Calculated properties

Calculations on VZnC [No. 2] with r²SCAN yield a density of 5.99 g/cm³, an energy above competing phases of 82 meV/atom, a cohesive energy of 4.91 eV/atom and a states at Fermi level of 0.36 per eV per atom.
With r²SCAN, we obtain for Zn3WO6 [Pna21] a density of 7.17 g/cm³, an energy above competing phases of 69 meV/atom and a cohesive energy of 4.81 eV/atom.
Calculations on Ni2TiO5 [No. 2] with r²SCAN+U yield a density of 4.75 g/cm³.
Calculations on Zn3MnVN4 [No. 157] with r²SCAN yield a density of 5.52 g/cm³, an energy above competing phases of 151 meV/atom, a cohesive energy of 3.87 eV/atom and a states at Fermi level of 0.26 per eV per atom.
With r²SCAN+U, we obtain for Cu2GeO4 [I41/a] a density of 5.35 g/cm³ and an energy above competing phases of 125 meV/atom.
With r²SCAN+rVV10, we obtain for Mg2(BO3)(OH) [Pnma] a density of 2.94 g/cm³, an energy above competing phases of 47 meV/atom and a cohesive energy of 5.52 eV/atom.
With r²SCAN, we obtain for Sr2HfO3 [No. 71] a density of 6.68 g/cm³, an energy above competing phases of 114 meV/atom, a cohesive energy of 6.01 eV/atom and a states at Fermi level of 0.11 per eV per atom.
With r²SCAN, we obtain for Al2Si [No. 11] a density of 2.58 g/cm³, an energy above competing phases of 44 meV/atom, a cohesive energy of 3.91 eV/atom and a states at Fermi level of 0.26 per eV per atom.
Calculations on CuCoO2 [No. 12] with r²SCAN+U yield a density of 6.48 g/cm³ and an energy above competing phases of 47 meV/atom.
With r²SCAN+rVV10, we obtain for MnSi2Bi [No. 10] a density of 7.69 g/cm³, an energy above competing phases of 115 meV/atom, a cohesive energy of 4.00 eV/atom and a states at Fermi level of 0.20 per eV per atom.
With r²SCAN+rVV10, we obtain for CoSb2Te5 [No. 1] a density of 6.56 g/cm³, an energy above competing phases of 28 meV/atom, a cohesive energy of 3.01 eV/atom and a states at Fermi level of 0.25 per eV per atom.
With r²SCAN, we obtain for WGa9 [No. 12] a density of 7.10 g/cm³, an energy above competing phases of 62 meV/atom, a cohesive energy of 3.34 eV/atom and a states at Fermi level of 0.22 per eV per atom.
Calculations on CdIn2GeAs4 [I-42m] with r²SCAN yield a density of 5.52 g/cm³, an energy above competing phases of 6 meV/atom and a cohesive energy of 2.92 eV/atom.
With r²SCAN, we obtain for Sc3Rh4TiTe4 [No. 215] a density of 7.51 g/cm³, an energy above competing phases of 72 meV/atom, a cohesive energy of 5.02 eV/atom and a states at Fermi level of 0.22 per eV per atom.
With r²SCAN, we obtain for SrCrSnAs2 [No. 57] a density of 5.64 g/cm³, an energy above competing phases of 197 meV/atom, a cohesive energy of 3.36 eV/atom and a states at Fermi level of 0.29 per eV per atom.
With GGA-PBEsol, we obtain for Ni4Pd4Cu [No. 139] a density of 10.73 g/cm³, an energy above competing phases of 32 meV/atom and a states at Fermi level of 1.15 per eV per atom.
With r²SCAN+rVV10, we obtain for LaAsSe [No. 62] a density of 6.36 g/cm³, an energy above competing phases of 13 meV/atom, a cohesive energy of 5.13 eV/atom and a states at Fermi level of 0.00 per eV per atom.
In experiments on CaAl2O4 (P21/c), the density is 2.98 g/cm³. Calculations on calcium ferrite-type CaAl2O4 with r²SCAN yield a density of 3.99 g/cm³, an energy above competing phases of 31 meV/atom and a cohesive energy of 6.24 eV/atom.
With r²SCAN+rVV10, we obtain for VTe2 [Pa-3] a density of 6.57 g/cm³, an energy above competing phases of -67 meV/atom and a cohesive energy of 3.83 eV/atom.
With r²SCAN+rVV10, we obtain for Pd5Te3 [No. 4] a density of 9.29 g/cm³, an energy above competing phases of 16 meV/atom, a cohesive energy of 4.07 eV/atom and a states at Fermi level of 0.35 per eV per atom.
Calculations on ZnPtCrO3 [No. 156] with r²SCAN+U yield a density of 8.74 g/cm³, an energy above competing phases of 79 meV/atom and a states at Fermi level of 0.08 per eV per atom.
Measurements on FeF3 (hexagonal) find a density of 3.52 g/cm³. Calculations on FeF3 [No. 62] with r²SCAN+U yield a density of 4.38 g/cm³ and an energy above competing phases of 126 meV/atom.
With r²SCAN, we obtain for Ca2NiPdNH [No. 47] a density of 4.80 g/cm³, a cohesive energy of 4.03 eV/atom and a states at Fermi level of 0.28 per eV per atom.
Calculations on ScPt3Al [No. 65] with r²SCAN yield a density of 14.06 g/cm³, an energy above competing phases of 65 meV/atom, a cohesive energy of 6.06 eV/atom and a states at Fermi level of 0.24 per eV per atom.
With r²SCAN+rVV10, we obtain for Er2O2(SeO4) [No. 142] a density of 7.80 g/cm³.
With r²SCAN+U, we obtain for AlCr4SiS8 [No. 26] a density of 3.21 g/cm³, an energy above competing phases of 37 meV/atom and a states at Fermi level of 0.26 per eV per atom.
With r²SCAN, we obtain for PaUOs4 [F-43m] a density of 19.07 g/cm³, an energy above competing phases of 64 meV/atom, a cohesive energy of 7.60 eV/atom and a states at Fermi level of 1.34 per eV per atom.
With r²SCAN, we obtain for ZrNbMn3Ga [No. 164] a density of 7.36 g/cm³, an energy above competing phases of 25 meV/atom, a cohesive energy of 4.35 eV/atom and a states at Fermi level of 0.70 per eV per atom.
Calculations on Ca2CoFe2N3 [No. 71] with r²SCAN yield a density of 4.69 g/cm³, an energy above competing phases of 206 meV/atom, a cohesive energy of 4.53 eV/atom and a states at Fermi level of 0.07 per eV per atom.
Calculations on TiMoSi2 [No. 26] with r²SCAN yield a density of 5.82 g/cm³, an energy above competing phases of 73 meV/atom, a cohesive energy of 5.49 eV/atom and a states at Fermi level of 0.31 per eV per atom.
Calculations on PtSi2P4 [No. 143] with r²SCAN+rVV10 yield a density of 4.74 g/cm³, an energy above competing phases of 61 meV/atom and a cohesive energy of 4.66 eV/atom.
With r²SCAN, we obtain for Mg2Ta2O5 [No. 229] a density of 8.34 g/cm³, an energy above competing phases of 152 meV/atom, a cohesive energy of 6.40 eV/atom and a states at Fermi level of 0.41 per eV per atom.